First-principles data

[r²SCAN] YScZn2Sn2 [No. 194]: bulk modulus = 73 GPa
[r²SCAN shifted to the HSE06 gap] BaCdScF7 [No. 63]: refractive index at 589 nm (along a) = 1.59, refractive index at 589 nm (along b) = 1.58, refractive index at 589 nm (along c) = 1.57
[r²SCAN] Zr3Rh2PdZn2Al [No. 38]: electrons per atom (filled shells, Zr 4d) = 3.1, band centre from the Fermi level (filled shells, Zr 4d) = -2.34 eV, electrons per atom (filled shells, Rh 4d) = 8.4, band centre from the Fermi level (filled shells, Rh 4d) = -3.02 eV, electrons per atom (filled shells, Pd 4d) = 9.4, band centre from the Fermi level (filled shells, Pd 4d) = -3.78 eV
[r²SCAN] Ti2Mn5AlB2 [No. 127]: volume = 11.6 Å³/atom
[r²SCAN] Ca2CuF6 [No. 136]: site moments (Cu) = 0.80 μB
[r²SCAN+rVV10] CaAgSbTe3 [P21/m]: electron mass (along b) = 0.14 m_e, electron mass (at 3° from a) = 0.34 m_e, electron mass (at 3° from the normal to the ab plane) = 3.3 m_e
[r²SCAN+rVV10] Ti3P2S8 [No. 164]: electrons per atom (filled shells, Ti 3d) = 2.7, band centre from the Fermi level (filled shells, Ti 3d) = -3.28 eV, electrons per atom (filled shells, P 3p) = 2.8, electrons per atom (filled shells, S 3p) = 4.5, band centre from the Fermi level (filled shells, S 3p) = -4.14 eV
[r²SCAN + SOC] CaScH5 [No. 15]: valence spin splitting = 0.00 meV, valence spin splitting coefficient α = 0.00 eV Å, conduction spin splitting = 0.00 meV, conduction spin splitting coefficient α = 0.00 eV Å
[r²SCAN+rVV10] Fr2CaI2Cl2 [No. 139]: distance to the next valence band = 0.00 eV
[r²SCAN] LaIrGa [No. 194]: interband ε2 (3 eV) = 14, interband ε2 (5 eV) = 7.0
[r²SCAN] Hf2Co2Ga [No. 71]: nearest neighbours (Co–Co) = 2.22 Å, nearest neighbours (Co–Ga) = 2.47 Å, nearest neighbours (Hf–Co) = 2.65 Å
[r²SCAN] LaMgCo2 [Amm2]: nearest neighbours (Co–Co) = 2.21 Å, nearest neighbours (Mg–Co) = 2.75 Å, nearest neighbours (La–Co) = 2.85 Å
[r²SCAN + SOC] NASICON NaSn2(PO4)3 [No. 167]: r2SCAN gap with the coupling = 4.18 eV
[r²SCAN+U shifted to the HSE06 gap] Be2MnCl6 [No. 15]: onset of direct absorption at 1 per μm = 6.10 eV, calculated onset above band gap = 0.13 eV, onset of direct absorption at 10 per μm = 6.71 eV, direct absorption at 589 nm = 0.00 per μm, efficiency of an ideal solar cell 0.5 μm thick by direct absorption = 0.0 %
[r²SCAN] Sc4FeTe [C2/c]: largest spin moment within a sphere = 1.87 μB
[r²SCAN] ordered Mg0.75Zn0.25O [No. 47]: elastic constant (C11) = 344 GPa, elastic constant (C12) = 110 GPa, elastic constant (C13) = 64.1 GPa, elastic constant (C22) = 297 GPa, elastic constant (C23) = 112 GPa, elastic constant (C33) = 342 GPa
[r²SCAN] ordered Ta0.75Nb0.25W [No. 47]: bulk modulus = 252 GPa
[HSE06] V3Cr8Al [No. 156]: calculated band gap = 0.00 eV
[r²SCAN] VIr2Pt [No. 40]: mean Bader basin volume (V) = 8.5 Å³, mean Bader basin volume (Ir) = 15.8 Å³, mean Bader basin volume (Pt) = 16.0 Å³
[r²SCAN] TiV5C6 [No. 12]: colour CIELAB (L*) = 78, colour CIELAB (a*) = -6, colour CIELAB (b*) = 1, colour CIELAB (C*) = 6
[r²SCAN] CuGeSbO5 [C2/c]: shear modulus = 58.5 GPa, Young's modulus = 152 GPa, Poisson ratio = 0.30, density = 5.90 g/cm³, hydrostatic bulk modulus = 118 GPa, universal anisotropy index = 0.69
[r²SCAN] Hf2CN [P4/mmm]: shear modulus = 205 GPa, Young's modulus = 490 GPa, Poisson ratio = 0.19, density = 13.2 g/cm³, hydrostatic bulk modulus = 266 GPa, universal anisotropy index = 0.04
[r²SCAN+rVV10] Na4USe5 [No. 87]: energy above hull = 52 meV/atom, cohesive energy = 3.69 eV/atom, density = 4.89 g/cm³, formation energy with spin-orbit coupling = -1.304 eV/atom
[r²SCAN+rVV10] K3InI4 [Cmmm]: mean Bader basin volume (K) = 22.8 Å³, mean Bader basin volume (In) = 33.3 Å³, mean Bader basin volume (I) = 59.9 Å³
[r²SCAN] FeRh2Zn [No. 123]: volume = 13.2 Å³/atom
[r²SCAN+rVV10] As2Se2S [R-3m]: mean Bader charge (As) = 0.71 e, mean Bader charge (Se) = -0.37 e, mean Bader charge (S) = -0.68 e
[r²SCAN+rVV10] La6Co2C [No. 12]: nearest neighbours (La–Co) = 2.48 Å, nearest neighbours (La–C) = 2.51 Å
[r²SCAN] Ba2CuAu6Ga [No. 166]: absorption of a small sphere in water (400 to 700 nm) = 24 μm²/μm³, absorption of a small sphere in water (700 to 1350 nm) = 7.0 μm²/μm³
[HSE06] AgAuSn2Se4 [No. 42]: calculated band gap with spin-orbit coupling = 0.00 eV
[r²SCAN] AcH2F6 [No. 12]: electron density of states mass = 9.9 m_e, effective density of conduction states at 300 K = 7.8e+20 per cm³, hole mass = 3.0 m_e, hole density of states mass = 2.5 m_e, effective density of valence states at 300 K = 1e+20 per cm³, distance to the next valence band of its spin = 0.19 eV
[r²SCAN+rVV10 shifted to the HSE06 gap] KPb2CeSe4 [P2/m]: refractive index at 589 nm (at 49° from c) = 2.92, refractive index at 589 nm (along b) = 2.97, refractive index at 589 nm (at 31° from a) = 3.10
[r²SCAN] CaMgSe2 [R-3m]: electron density of states mass = 1.1 m_e, effective density of conduction states at 300 K = 2.9e+19 per cm³, distance to the next conduction band = 0.86 eV, hole mass = 0.67 m_e, hole density of states mass = 0.77 m_e, effective density of valence states at 300 K = 1.7e+19 per cm³